First-principles data

Crystal  Space group  System  Functional  Remark  Result  experiment
W2VSiGe5  #8  -  r2SCAN+SOC  doubtful: it includes the strain energy of another functional's geometry  formation energy per atom 0.01 eV/atom  -
NbLaPb2O6  #12  under biaxial strain of +0.5% in the (010) plane  MACE-MPA-0 (machine-learned potential)  -  strain energy 0.400 meV per atom; average in-plane normal stress (+ tensile, − compressive) 0.804 GPa  -
AlGa3Sb4  #8  ordered Cm structure with 46% unlike-atom pairs  PBE+D3(BJ)  -  formation energy per atom -0.11 eV/atom  -
Sn2O  I41/amd  on the lattice of Sn2N  PBE+D3(BJ)  -  near-Fermi-level density of states (DOS, window half-width ≈ 0.2 eV) 0.260 states/eV per atom  -
Cd2SeTe  #115  under biaxial strain of +1% in the (001) plane  DFT (PBEsol)  -  cell length a 4.503 Å; c-axis lattice parameter 6.178 Å; mass per unit volume 5.720 g/cm3; average nearest-neighbor distance ⟨d_NN⟩ 2.701 Å; shortest Cd–neighbor distance in the first coordination shell 2.670 Å; distance from cadmium to the furthest atom in its first coordination sphere 2.793 Å  -
ReMo3S4Se4  #156  under biaxial strain of -2.25% in the (0001) plane  vdW-DF2  -  calculated energy gap 0.00 eV  -
MoHfLi2O6  #146  under biaxial strain of -1.6% in the (0001) plane  revPBE  -  volume 11.7 Å³/atom  -
Al8Fe4Hf  #139  -  DFT (PBE)  -  cell length a 8.567 Å; c-axis lattice parameter 4.971 Å  -
In2CuSe3Br  #1  +1% axial strain in the [100] direction  DFT (PBE)  -  distance from bromine to the furthest atom in its first coordination sphere 2.754 Å; mean transverse normal strain -0.306 %  -
RuZrSi  #189  under biaxial strain of -1% in the (0001) plane  PET-OMAD-S (machine-learned potential)  -  strain energy 2.072 meV per atom; average in-plane normal stress (+ tensile, − compressive) -2.181 GPa  -
Al2Cu  I4/mmm  at 6 GPa  DFT (PBEsol)  -  cell length a 2.717 Å; c-axis lattice parameter 11.03 Å; mass per unit volume 4.795 g/cm3; average nearest-neighbor distance ⟨d_NN⟩ 2.571 Å; shortest Al–neighbor distance in the first coordination shell 2.571 Å; distance from aluminum to the furthest atom in its first coordination sphere 2.844 Å  Al2Cu (θ' (tetragonal), I4/mmm) at ambient pressure: a = 4.04 Å; Al2Cu (khatyrkite, I4/mcm) at ambient pressure: density 4.42 g/cm³ (calculated from X-ray cell, natural crystal with minor Zn)
Zr2PbBaO6  #38  -  SevenNet-0 (machine-learned potential)  without LO-TO splitting  highest optical phonon frequency at Γ 691 1/cm  -